First-principles data

Q: What does DFT (PBEsol) give for the point defect Ga(Ge) (next to 3 Ge and 1 Si) in Ge5SiC2 [P3m1] (1 of 20 replaced) (remark: doubtful)?
A: The ΔE_sub is -0.15 eV.